At the HSE06 on r2SCAN geometries level, an O atom (bonded to 2 Ga and 1 Zn; 3.44 Å from the defect) at interstitial H (charge +1; as a hydroxyl; nearest metals Zn at 2.3 Å, In at 2.7 Å, In at 2.7 Å, In at 2.8 Å and Zn at 3.0 Å) in a-InGaZnO4 model prepared by cooling at 3 K/ps (remark: such values missed their lab check; a learned potential made the glass) shows a quadrupole coupling C_Q of ¹⁷O of 5.15 MHz.